SiO2(101) (α-cristobalite, OSiMe3: 2.4 nm⁻², OH: 2.4 nm⁻²), C atom (in a molecule with no bond to the surface; bonded to H and 2 C; one of 5 alike) of intact adsorbed SiPh(OMe)3, surface concentration Γ = 0.61 nm⁻² / r2SCAN ΔSCF on r2SCAN+rVV10 geometries (remark: not checked against measurements; one of several forms of this termination) / core-level C 1s binding-energy shift (relative to C bonded to H and 2 C in gaseous SiPh(OMe)3, a mean over 5 such atoms) -0.16 eV / initial-state part of the C 1s shift (relative to C bonded to H and 2 C in gaseous SiPh(OMe)3, a mean over 5 such atoms) 0.34 eV / final-state (screening) part of the C 1s shift (relative to C bonded to H and 2 C in gaseous SiPh(OMe)3, a mean over 5 such atoms) -0.50 eV
4-layer GaSe in the AbbA-BccB-AbbA-BaaB stacking order, stacking listed bottom to top, anions in uppercase / r2SCAN+rVV10 / lattice constant (fixed at the lone layer's) 3.751 Å
amorphous mixed oxide of indium, gallium and zinc in the atomic proportions 5:1:6, Zn atom (neighbours O at 1.86, 1.92, 1.98 and 2.29 Å; nearest metal Zn at 2.70 Å; 2.68 Å from the defect) at an O vacancy (charge +2; the missing O was bonded to 1 In and 2 Zn; nearest metals In at 2.2 Å, Zn at 2.7 Å, Zn at 2.8 Å, Zn at 2.8 Å and Zn at 3.0 Å) / r2SCAN (remark: such values missed their lab check; a learned potential made the glass; includes a lasting rearrangement of the glass; the sign means little, as η is near 1) / quadrupole coupling C_Q of ⁶⁷Zn 35.3 MHz / field-gradient asymmetry η 0.86
non-crystalline TiSi2O6, one CO molecule, at the minimum-energy site of one simulation cell, centre 2.92 Å from the closest atom of the guest-free glass, closest contact C···Ti = 2.50 Å / rev-vdW-DF2 on r2SCAN+rVV10 geometries (remark: not checked against measurements; a learned potential made the glass; bonds of the glass change) / solution energy (from the free gas, negative if bound) -0.36 eV
α-Al2O3, Au_Al, charge 0, spin 1, about C3 symmetry, nucleus: Al with 6 O at 1.84 to 1.97 Å, 2.85 Å from the atom with the most spin, mean of 3 alike / HSE06 (remark: the isotropic part lacks core polarization) / isotropic ²⁷Al hyperfine coupling a -4.02 MHz / axial ²⁷Al hyperfine coupling b (A∥ = a + 2b) 0.49 MHz
TiSi2 (Cmcm), Hf on Ti's site, rich limits set by the pure elements or spontaneous vacancies, ignoring other compounds / PBEsol on r2SCAN geometries (remark: not checked against measurements) / solution energy (Ti-rich, Hf from bulk Hf) 0.24 eV / solution energy (Si-rich, Hf from bulk Hf) -1.78 eV
wurtzite AlN with Si on 6.25% of the cation sites and compensating vacancies on 2.08% of the cation sites, (0001) film at -2% biaxial strain, one quasi-random Al44Si3N48 cell, lowest unconstrained path found for polarization reversal in 48 formula units / LDA (remark: not checked against measurements) / switching barrier 81.8 meV per formula unit
HfN (Fm-3m), In dissolved, chemical-potential range limited by precipitation of the pure elements or by vacancies forming spontaneously, without other compounds as competing phases / optB86b-vdW on r2SCAN geometries (remark: not checked against measurements) / equilibrium activation energy of diffusion as an interstitial, from its most stable site (Hf-rich) 11.03 eV / equilibrium activation energy of diffusion as an interstitial, from its most stable site (N-rich) 12.69 eV
free-standing (001) slab of monoclinic (P21/c) HfO2 with 6 cation layers, 2 × 1 lateral supercell, no passivation, Sm_Hf ×2 and V_O ×1 per 53 Å² cell, dopants in the outermost cation plane / PBEsol on r2SCAN+rVV10 geometries (remark: the same calculation in r2SCAN+rVV10 missed its lab check; includes a lasting rearrangement of the host; the doped film is only metastable with the dopants in the middle) / segregation energy from the film's middle (negative if favorable) -1.290 eV per Sm
GaF3(01-12) with one added GaF3 unit, reaction Ga(NH3)* + NH3(g) → Ga(NH3)2* at the added Ga atom (originally bonded to 6 F), 2.01 nm² cell / r2SCAN+rVV10 (remark: not checked against measurements; a state may be metastable) / reaction energy of the ligand's uptake -1.76 eV
wurtzite AlN (P6_3mc), C_N-S_N complex, charge 0, Cs symmetry, atom: the defect's C, with 4 Al as neighbours / PBEsol at r2SCAN's lattice / single-atom (Einstein) wavenumber (stiffest axis, with all other atoms held) 767 cm-1
Ni at the coincidence interface of Rh(111) with bcc Ta(110), one solute atom per 0.75 nm², matched at 6:5 surface cells, rotated by 19.5°, Ta strained by -0.4% and -2.4% / RPBE (remark: not checked against measurements; an idealized interface, with no sites tried inside the Ta) / segregation energy from a substitutional site in bulk Rh (negative if bound) (most stable site) -0.08 eV
amorphous mixed oxide of indium, gallium and zinc in the atomic proportions 1:2:1, 18 Zn atoms, undefected host, quenched structure no. 8 / r2SCAN (remark: such values missed their lab check; a learned potential made the glass) / mean size of the quadrupole coupling C_Q of ⁶⁷Zn (over all) 26.5 MHz / mean size of the quadrupole coupling C_Q of ⁶⁷Zn (over the 14 bonded to 4 O) 26.1 MHz / mean size of the quadrupole coupling C_Q of ⁶⁷Zn (over the 3 bonded to 5 O) 19.6 MHz
isolated slab with 6 metal-atom layers built from bulk antipolar Pbca ZrO2 in the (100) orientation, indexed in a 10.1 × 5.3 × 5.1 Å basis, double-sided NH3 adsorption, 2 per side per 27 Å² cell / HSE06 on r2SCAN+rVV10 geometries (remark: not checked against measurements; the bare film is only metastable) / energy change from the bare film (per NH3 taken up, negative if favorable) -0.977 eV
reaction Ru(C6H6)(chd)* → Ru(cyclo[CH2CHCHCHCHCH])(C6H6)* + H* on Al-terminated RuAl(100) precovered with 1.9 CH3CH(CH2)CH3 per nm², 1.61 nm² cell, chd: 1,3-cyclohexadiene / harmonic transition-state theory on r2SCAN+rVV10//rev-vdW-DF2 (remark: the same calculation in rev-vdW-DF2 missed its lab check on clean surfaces' barriers; may be too fast, as any rise to the separated fragments isn't counted) / log10 of the forward rate constant in s⁻¹ (200 °C) 4.1 / log10 of the forward rate constant in s⁻¹ (300 °C) 5.7 / log10 of the forward rate constant in s⁻¹ (400 °C) 6.8 / log10 of the reaction probability per collision from the gas (300 °C, if the layer doesn't block it) -6.7
amorphous InGaZnO4 surface with 6.9 OH groups per nm², band of the Ga-O stretch of O bonded to Ga, In and Zn (mixed with the Zn-O stretch of O bonded to two Ga and two Zn; one mode per cell) at the reacting site before the step O-H* + O-ZnEt* → (O)2Zn* + C2H6 (earlier: ZnEt2 binds at O-H and loses Et as C2H6), 1.2 nm² surface cell / r2SCAN+rVV10 (remark: not checked against measurements; one small patch, and a learned potential made the glass; less sure, as it couples to atoms that were held) / infrared intensity (per cell, field normal to the surface) 16 km/mol